r2SCAN gives Be substituting for Si in Co2AlSi2 [P-3m1] (16.7% Be) a near-Fermi-level density of states (DOS, window half-width ≈ 0.4 eV) of 0.511 states/eV per atom.

r2SCAN predicts that a substitutional vanadium impurity at the niobium site (site 2 of 2) in tantalum niobium titanium carbide (Ta2Nb2TiC5) [R3m] (site fraction 1/8) has a near-Fermi-level density of states (DOS, window half-width ≈ 0.4 eV) of 0.330 states/eV per atom.

HSE06 gives a substitutional selenium impurity at the oxygen site (next to 2 Ta) in strontium tantalum niobium oxide (Sr2TaNb4O9) [P4/mmm] (site fraction 1/18) a near-Fermi-level density of states (DOS, window half-width ≈ 0.4 eV) of 0.146 states/eV per atom.

HISS gives CaHf4S8 [R-3m] a near-Fermi-level density of states (DOS, window half-width ≈ 0.4 eV) of 0.272 states/eV per atom.

r2SCAN+SOC gives a substitutional mercury impurity at the indium site in La-In-Bi compound La2InBi5 [Cmmm] (site fraction 1/4) a near-Fermi-level density of states (DOS, window half-width ≈ 0.4 eV) of 0.611 states/eV per atom.

PBEsol predicts that Ag2HgGeS2Te2 [Fmm2] has a near-Fermi-level density of states (DOS, window half-width ≈ 0.4 eV) of 0.138 states/eV per atom.

PBEsol predicts that a substitutional arsenic impurity at the aluminum site (11-fold site) in δ-Pd2Al3 (site fraction 1/27) has a near-Fermi-level density of states (DOS, window half-width ≈ 0.4 eV) of 0.251 states/eV per atom.

PBEsol gives Ce substituting for Sr in alpha-Sr2VO4 [I4/mmm] (1 in 10) a near-Fermi-level density of states (DOS, window half-width ≈ 0.4 eV) of 0.491 states/eV per atom, a near-EF spin polarization of 64.89 %, a net spin magnetisation per cell of 6.24 μ_B and a maximum local spin moment of 0.868 μ_B.

HSE06 predicts that a substitutional copper impurity at the cadmium site in cadmium monoxide [Fm-3m] (site fraction 1/16) (remark: doubtful: the average over energy may be far from the value at the Fermi level itself, and can even change the other way) has a near-Fermi-level density of states (DOS, window half-width ≈ 0.4 eV) of 0.010 states/eV per atom.

SOGGA predicts that a neutral vacancy on the silver sublattice (site 5 of 6) in gamma-Ag9In4 (52 atoms/cell) has a near-Fermi-level density of states (DOS, window half-width ≈ 0.4 eV) of 0.219 states/eV per atom.

HSEsol gives In8N3As5 [I-4m2] a near-Fermi-level density of states (DOS, window half-width ≈ 0.4 eV) of 0.141 states/eV per atom.

MS1 gives a substitutional nitrogen impurity at the carbon site in zirconium ruthenium aluminum carbide (Zr4RuAlC2) [P-6m2] (site fraction 1/8) a near-Fermi-level density of states (DOS, window half-width ≈ 0.4 eV) of 0.511 states/eV per atom.